crystal & space group & case & theory & result \\
\hline
Si & Fd-3m & ordered alloy with Be on 1 of 16 Si sites, neutral Si15Be cell of symmetry F-43m, in tension along [111], other stresses relaxed & r2SCAN & volume change (at 15% tensile strain) 9.0 %; volume change (at 17.5% tensile strain) 11.0 %; volume change (at 20% tensile strain) 13.1 %; volume change (at 22.5% tensile strain) 15.0 %; volume change (at 25% tensile strain) 17.2 % \\
N1 Ta1 & P-6m2, #187 & WC-type, (10-10)[0001] shear, other stress components relaxed & r2SCAN & volume change (at 1.4% shear strain) 0.0 %; volume change (at 3.5% shear strain) 0.1 %; volume change (at 7% shear strain) 0.5 %; volume change (at 10.5% shear strain) 1.0 %; volume change (at 12.2% shear strain) 1.4 %; volume change (at 14% shear strain) 1.8 % \\